Calculated properties

The reaction [CH3O]* + Mo(CO)6 → [CH3O]Mo(CO)5* + CO at a full inhibitor layer of trimethoxy(propyl)silane (bound by Si(nPr)(OMe)3 → SiC5H13O2* + CH3O*; 1.7 per nm²) on clean TiN(100) (in-plane cell area 1.78 nm²) was studied in r²SCAN+rVV10 (remark: an unconfirmed saddle), where its reacting Mo-O distance at the transition state equals 3.76 Å and its reacting Mo-C distance at the transition state equals 2.91 Å.
Within transition-state theory on optB88-vdW//r²SCAN+rVV10, HfCl4 adsorbed on a full inhibitor layer of 1-octanethiol (bound by OctSH → C8H17S* + ½ H2; 5.7 per nm²) on bare Ru(0001) (1.57 nm² cell, gas at 10 Pa) (remark: not checked against measurements; with estimated vibrations) is found to have a log10 of the equilibrium fractional coverage by the intact molecule, ignoring reactions (250 °C) of -9.5.
The reaction O-H* + SiH3Cl → O-SiH3* + HCl on amorphous HfO2 with 6.7 OH per nm² (1.19 nm² cell) was studied in HSE06-D3(BJ)//r²SCAN+rVV10 (remark: r2SCAN+rVV10 missed its lab check on barriers; a lower path may exist; one patch of a glass that a learned potential made; other bonds change too), where its activation barrier (from the adsorbed state) equals 1.03 eV and its transition-state energy (relative to the separated reactants) equals 0.21 eV.
Within r²SCAN+rVV10, the reaction O-H* + Ru(EtCp)2 → O-Ru(EtCp)* + EtCpH (Ru(EtCp)2 = bis(ethylcyclopentadienyl)ruthenium) at a full inhibitor layer of benzoic acid (bound by PhCOOH + OH* → C7H5O2* + H2O; 3.4 per nm²), less one molecule per cell, on amorphous SiO2 with 4.1 OH per nm² (1.45 nm² cell) (remark: one patch of a glass that a learned potential made; the slab has a lower form) is found to have a reacting H-C distance at the transition state of 1.32 Å, a reacting Ru-O distance at the transition state of 2.27 Å, a reacting O-H distance at the transition state of 1.25 Å, a reacting Ru-C distance at the transition state (shortest of 5) of 2.10 Å and a reacting Ru-C distance at the transition state (longest of 5) of 2.89 Å.
The reaction HfCpCl3 → Hf(C5H5)Cl2* + Cl* (HfCpCl3 = trichloro(cyclopentadienyl)hafnium) at a full inhibitor layer of butanethiol (bound by BuSH → C4H9S* + ½ H2; 6.1 per nm²) on bare tungsten(110) (supercell area 1.48 nm², p_gas = 10 Pa) was studied in transition-state theory on rev-vdW-DF2//r²SCAN+rVV10 (remark: not checked against measurements; from a constrained structure, not a true saddle; its electronic state is in doubt; with estimated vibrations), where its log10 of the rate constant of the reaction from the adsorbed state in s⁻¹ (250 °C) equals -42.2.